First-principles data

At the rev-vdW-DF2 level, HCO on the (0001) surface of ruthenium precovered with 5.9 chlorine atoms per nm² (in-plane cell area 1.02 nm²) shows a minimum adsorbate–surface C–Ru distance of 2.12 Å, a minimum adsorbate–surface O–Ru distance of 2.06 Å, a C-H bond length of the adsorbed species of 1.11 Å and a C-O bond length of the adsorbed species of 1.30 Å.